Simulation summary

La7Ni16 in I-42m
functional: r2SCAN
density: 8.38 g/cm³
energy above competing phases: -16 meV/atom
cohesive energy: 4.70 eV/atom
states at Fermi level: 0.56 per eV per atom

Ag2PdF4 in I4/mmm
functional: r2SCAN+rVV10
density: 6.49 g/cm³
energy above competing phases: 45 meV/atom
cohesive energy: 3.29 eV/atom

β-cadmium diphosphide in P43212
functional: PBEsol
density: 4.23 g/cm³
energy above competing phases: -39 meV/atom
observed: CdP2 (tetragonal): density 4.19 g/cm³

sulvanite-type copper tantalum selenide
functional: r2SCAN+rVV10
density: 6.45 g/cm³
energy above competing phases: -67 meV/atom
cohesive energy: 4.51 eV/atom

AgHg2AlS4 in I-42m
functional: r2SCAN+rVV10
density: 5.95 g/cm³
energy above competing phases: 27 meV/atom
cohesive energy: 3.13 eV/atom

ordered Mg0.25Zn0.75O in Cm
functional: r2SCAN
density: 4.98 g/cm³
energy above competing phases: 26 meV/atom

LaPt2Al in Pnma
functional: r2SCAN
density: 11.11 g/cm³
energy above competing phases: -19 meV/atom
cohesive energy: 5.95 eV/atom
states at Fermi level: 0.57 per eV per atom

BiMgCrO5 in P21/c
functional: r2SCAN+rVV10
density: 5.60 g/cm³
energy above competing phases: 51 meV/atom
cohesive energy: 4.86 eV/atom

Zr2AlN in P63/mmc
functional: r2SCAN
density: 5.65 g/cm³
energy above competing phases: 57 meV/atom
cohesive energy: 6.14 eV/atom
states at Fermi level: 0.37 per eV per atom

Sn5Nb3O12F in P63/m
functional: r2SCAN
density: 4.95 g/cm³
energy above competing phases: 224 meV/atom
cohesive energy: 5.37 eV/atom

Sr4LaO(BO3)3 in Cm
functional: r2SCAN
density: 4.31 g/cm³
energy above competing phases: 9 meV/atom
cohesive energy: 6.39 eV/atom

Al7Ru8IrO32 in P-1
functional: r2SCAN
density: 5.96 g/cm³
energy above competing phases: 14 meV/atom
cohesive energy: 5.48 eV/atom

Ca4Zr4Ge7RuO28 in P1
functional: r2SCAN
density: 4.42 g/cm³
energy above competing phases: 48 meV/atom
cohesive energy: 5.86 eV/atom

Ca8Pt7GeF48 in R-3
functional: r2SCAN0
density: 4.68 g/cm³
energy above competing phases: 0 meV/atom

Hf2TcCo in Fm-3m
functional: r2SCAN
density: 12.93 g/cm³
energy above competing phases: -13 meV/atom
cohesive energy: 6.42 eV/atom
states at Fermi level: 0.33 per eV per atom

Ag16Zn8TiSi7Se32 in I-4
functional: HSE06
density: 5.30 g/cm³
energy above competing phases: 4 meV/atom

Zr6C5 in C2/m
functional: r2SCAN
density: 6.42 g/cm³
cohesive energy: 7.49 eV/atom
states at Fermi level: 0.324 per eV per atom

Cu6AlO8 in Immm
functional: r2SCAN
density: 4.95 g/cm³
energy above competing phases: 109 meV/atom
cohesive energy: 4.37 eV/atom
states at Fermi level: 0.03 per eV per atom

Tb4Ir7Ge6 in Im-3m
functional: r2SCAN
density: 13.69 g/cm³
energy above competing phases: -67 meV/atom
states at Fermi level: 0.30 per eV per atom

ordered Mg0.5Cd0.5O in R-3m
functional: r2SCAN
density: 6.29 g/cm³
energy above competing phases: 61 meV/atom
cohesive energy: 4.17 eV/atom

Ca2ZnSi2O7 in P-421m
functional: r2SCAN+rVV10
density: 3.46 g/cm³
energy above competing phases: 5 meV/atom
cohesive energy: 6.01 eV/atom
observed: density 3.4 g/cm³ (hardystonite)

Gd6Zn23 in Fm-3m
functional: r2SCAN+rVV10
density: 8.20 g/cm³
energy above competing phases: 18 meV/atom
cohesive energy: 2.56 eV/atom
states at Fermi level: 0.37 per eV per atom

CuBS2 in I-42d
functional: PBEsol
density: 4.18 g/cm³
energy above competing phases: -25 meV/atom

Mn2VGe in Fm-3m
functional: r2SCAN+rVV10
density: 7.05 g/cm³
energy above competing phases: -1 meV/atom
cohesive energy: 4.24 eV/atom
states at Fermi level: 0.26 per eV per atom

CaRhBi2 in Cmcm
functional: r2SCAN+rVV10
density: 8.67 g/cm³
energy above competing phases: 151 meV/atom
cohesive energy: 3.72 eV/atom
states at Fermi level: 0.40 per eV per atom

Li2ZnSnTe4 in I-42m
functional: r2SCAN+rVV10
density: 4.81 g/cm³
energy above competing phases: 17 meV/atom
cohesive energy: 2.93 eV/atom

BaIn2O4 in P21/c
functional: r2SCAN
density: 6.91 g/cm³
energy above competing phases: 20 meV/atom
cohesive energy: 4.75 eV/atom

SrCu5Ga7 in Imm2
functional: r2SCAN
density: 7.47 g/cm³
energy above competing phases: 60 meV/atom
cohesive energy: 3.36 eV/atom
states at Fermi level: 0.27 per eV per atom

CaYIO6 in P-31c
functional: r2SCAN
density: 4.63 g/cm³
energy above competing phases: 41 meV/atom
cohesive energy: 4.79 eV/atom

TiNbSe5 in P-1
functional: r2SCAN+rVV10
density: 5.69 g/cm³
energy above competing phases: 29 meV/atom
cohesive energy: 4.59 eV/atom
states at Fermi level: 0.13 per eV per atom

Sr4Nb5O15 in C2/m
functional: r2SCAN
density: 5.45 g/cm³
energy above competing phases: 1 meV/atom
cohesive energy: 6.54 eV/atom
states at Fermi level: 0.21 per eV per atom

YSb3Te6 in R3m
functional: r2SCAN+rVV10
density: 6.12 g/cm³
energy above competing phases: 15 meV/atom
cohesive energy: 3.28 eV/atom